We ran rVV10 on ScSbGe₂Se₅ (#156) and found that its atomic volume is 25.1 A^3/atom.

When Al₂InGa₂Sb₅ (#5) is calculated with SevenNet-l3i5 (machine-learned potential), the atomic volume is 31.2 A^3/atom.

When LaY₅Nb₂O₁₄ (#12) is calculated with DFT (PBEsol), the atomic volume is 13.1 A^3/atom.

When PbSi₃C₃Sn (#6) is calculated with DFT-LDA, the atomic volume is 14.8 A^3/atom.

When BAlN₂ (#156) is calculated with CHGNet 0.3.0 (machine-learned potential), the atomic volume is 8.2 A^3/atom.

We ran DFT (PBE) on Li₂TaNbO₆ (#146) and found that its atomic volume is 10.8 A^3/atom.

When TiGaO3 (R3c) is calculated with DFT (PBE), the atomic volume is 10.6 A^3/atom.

We ran MACE-MPA-0 (machine-learned potential) on MgZnSi₂O₆ (#8) and found that its atomic volume is 9.9 A^3/atom.

When W₂Mo (#139) is calculated with DFT (PBE), the atomic volume is 16.1 A^3/atom.

We ran SevenNet-l3i5 (machine-learned potential) on Mo₂CoNi (#47) and found that its atomic volume is 13.1 A^3/atom.

We ran MACE-MPA-0 (machine-learned potential) on GeScBiSe₂Te₂ (#25) and found that its atomic volume is 29.7 A^3/atom.

We ran DFT (PBE) on TiPdSi₂ (#11) and found that its atomic volume is 15.2 A^3/atom.